(2×1) Si(100) with Cl on every dimer atom, one each, etch step (*Si)GeCl3 + Cl(g) → *Si• + GeCl4(g) (Cl• breaking the last Ge-Si back bond, from the Ge side; once the site has reacted with 2 Cl2; Ge in place of the reacting Si atom), 1.18 nm² surface cell by HSE06-D3(BJ)//r2SCAN+rVV10 with a CCSD(T) cluster correction (remark: not checked against measurements; includes the strain of a crowded layer; without the halogen atom's spin-orbit coupling) → ΔE_ads before reaction (negative if bound) -0.13 eV
α-cristobalite SiO2(101) with 4.9 single silanols per nm², reaction O-Si(nPr)Cl2* + H2O → O-SiCl2(OH)* + C3H8 (co-reactant's ligand exchange; following O-H* + Si(nPr)Cl3 → O-Si(nPr)Cl2* + HCl; the grafted Si is bonded to one O of the surface), 1.63 nm² cell by ωB97M-V//r2SCAN+rVV10 with a CCSD(T) cluster correction (remark: not checked against measurements) → adsorption energy of the reactant before it reacts (negative values mean binding) -0.67 eV, E(separated products) − E(separated reactants) -0.92 eV, reaction energy from separated reactants to adsorbed products, before desorption -1.20 eV, E_des of the gaseous product 0.28 eV
clean Si(001)-2×1 terminated by a monolayer of Ge, reaction Ge2H6(g) → GeH3* + GeH3* (dissociative adsorption; the two halves go to facing atoms of two dimer rows) at whichever two nearby dimer atoms give the lowest path (bare Ge and bare Ge), 2.36 nm² surface cell by rev-vdW-DF2//r2SCAN+rVV10 (remark: not checked against measurements) → adsorption energy of the reactant before it reacts (negative values mean binding) -0.56 eV, overall reaction energy, from the separated reactants to the product -1.23 eV, reaction energy at the most stable site found, from separated reactants to product -1.72 eV